Simulation summary

Within rev-vdW-DF2, an adlayer of SiH3 on Co/Si-terminated CoSi2(110) (1.21 nm² cell) (remark: not checked against measurements) is found to have an integral formation energy per adsorbate at 6.6 nm⁻², SiH4(g)/H2(g) references of -0.75 eV, an integral formation energy per adsorbate at 7.4 nm⁻², SiH4(g)/H2(g) references of -0.57 eV, an integral formation energy per adsorbate at 8.2 nm⁻², SiH4(g)/H2(g) references of -0.42 eV and an integral formation energy per adsorbate at 9.9 nm⁻², SiH4(g)/H2(g) references of -0.09 eV.

(benzene)(1,3-cyclohexadiene)ruthenium adsorbed on a full inhibitor layer of acetic acid (bound by AcOH → C2H3O2* + ½ H2; 5.6 per nm²) on pristine (100) surface of TiN (in-plane cell area 1.78 nm², pressure of the gas 10 Pa) was studied in transition-state theory on r2SCAN+rVV10 (remark: not checked against measurements; with estimated vibrations), where its log10(equilibrium coverage) of the molecularly adsorbed species at 250 °C, as a fraction of sites and with reactions neglected equals -9.0.

The reaction PH2(tBu) → C4H10P* + H* (by P-H scission, with the H going to the surface's N, opening one of the surface's Si-N bonds; PH2(tBu) = (tert-butyl)phosphine) on amorphous Si3N4 with 4.3×10¹⁴ cm⁻² NH2 and 4.3×10¹⁴ cm⁻² NH (1.16 nm² supercell) was studied in optB88-vdW//r2SCAN+rVV10 (remark: not checked against measurements; its edge-sharing tetrahedra may be unusually reactive; one patch of a glass that a learned potential made; the slab has a lower form), where its ΔE_r for forming the adsorbed products from the non-interacting reactants equals 0.16 eV.

Within HSE06 on r2SCAN geometries, a Zn atom (bonded to 4 O; 3.24 Å from the defect) at an O vacancy holding one H (charge +1; as H on metal; the missing O was bonded to 2 In and 2 Zn; nearest metals Zn at 2.0 Å, Zn at 2.0 Å, In at 2.1 Å, Zn at 3.2 Å and Ga at 3.3 Å) in melt-quenched amorphous InGaZnO4 (quench rate 270 K/ps) (remark: such values missed their lab check; a learned potential made the glass; includes a lasting rearrangement of the glass) is found to have a C_Q (e²qQ/h) of ⁶⁷Zn of 13.3 MHz.

Within HSE06-D3(BJ)//r2SCAN+rVV10, the reaction SiCl4(g) + H* → SiCl3* + HCl(g) (exchange with a surface group; the two bonds swap partners) at a surface Ge atom on H-covered Ge(111) (1.25 nm² cell) (remark: not checked against measurements) is found to have a reactant adsorption energy (negative if bound) of -0.39 eV, a reaction energy ΔE, separated reactants → separated products of 0.07 eV, a reaction energy from separated reactants to adsorbed products, before desorption of -0.17 eV and an energy cost of desorbing the gaseous product from the surface of 0.24 eV.

a shorted capacitor of polar (Pca21) HfO2 (001) between O-ended IrO2(100) electrodes (8 cation planes thick, rutile IrO2 strained to fit the film, abrupt single-domain model, polarization counted from cubic fluorite) was studied in TASK on r2SCAN+rVV10 geometries (remark: the same calculation in HSE06 missed its lab check; the electrode is strained by up to 5.1%; the film became distorted at an interface), where its E_C − E_F at the interface that the polarisation points away from equals 4.71 eV, its electron barrier height for polarization directed toward the interface equals 2.63 eV, its φ_Bp at the interface where P points from the electrode into the film equals 1.09 eV and its p-type Schottky barrier with polarisation pointing towards the interface equals 3.18 eV.

Within optB88-vdW//rev-vdW-DF2, the reaction Ti(CH3)* → Ti* + CH3* on Al-terminated γ-TiAl(110) (remark: the same calculation in rev-vdW-DF2 missed its lab check) is found to have an energy barrier for the surface reaction from the adsorbed initial state of 0.95 eV.

an isolated pair of neutral H and Au atoms (lowest electronic state found, spin-unrestricted) was studied in scalar-relativistic r2SCAN, where its 2M_S at R = 0.7 Å equals 0.00, its 2M_S at R = 0.8 Å equals 0.00, its 2M_S at R = 0.9 Å equals 0.00, its 2M_S at R = 1 Å equals 0.00, its 2M_S at R = 1.1 Å equals 0.00 and its 2M_S at R = 1.2 Å equals 0.00.